CsTlAl2O4 (#5) by r²SCAN -> mass density 5.70 g cm⁻³, decomposition energy ΔEd (compound minus competing phases) 3 meV/atom, cohesive energy (E_coh) 5.21 eV/atom
LiNiF3 (#62) by r²SCAN -> mass density 4.12 g cm⁻³, cohesive energy (E_coh) 4.37 eV/atom
RbAu2Br3 (#44) by HSE06 -> calculated Eg (direct) 3.85 eV
N2SeS2O2 (P21) by r2SCAN+D4 -> E_form -0.04 eV/atom
TaNb2Os4Ir (#10) by r²SCAN -> calculated band gap Eg 0.00 eV
MnFe3Si (#160) by r²SCAN -> mean atomic volume 11.5 A^3/atom
In4SbP3 (P-4m2) by HSE06 -> calculated band gap Eg 0.49 eV
Li2HgGeSe4 (#7) by r²SCAN -> mean atomic volume 25.1 A^3/atom
YBS3 (#167) by r²SCAN -> mass density 2.95 g cm⁻³, decomposition energy ΔEd (compound minus competing phases) 70 meV/atom, cohesive energy (E_coh) 5.22 eV/atom
ZrP2 (Pnma) by LDA -> E_form -1.12 eV/atom
Ca5Cu2S4 (#166) by r²SCAN -> E_form -1.77 eV/atom
YTe3 (Cmcm) by rev-vdW-DF2 -> mass density 6.54 g cm⁻³, decomposition energy ΔEd (compound minus competing phases) -13 meV/atom, N(EF) 0.24 per eV per atom
LaTh2FeSb6 (C2) by r²SCAN -> E_form -0.82 eV/atom
RbTaS3 (P63mc) by HSEsol -> total magnetic moment per atom 0.00 μB per atom
Cs2TlInTe4 (I-42m) by r2SCAN+rVV10 -> total magnetic moment per atom 0.00 μB per atom
ScCo2 (#227), spin-unpolarized by r²SCAN -> mass density 6.94 g cm⁻³, cohesive energy (E_coh) 4.62 eV/atom, N(EF) 0.97 per eV per atom